[LDA] AlNiCo2 [P4/mmm] (remark: doubtful: it includes the strain energy of another functional's geometry): mixing enthalpy with respect to Pm-3m Ni3Al and Pm-3m Co3Al = 9.401 meV/atom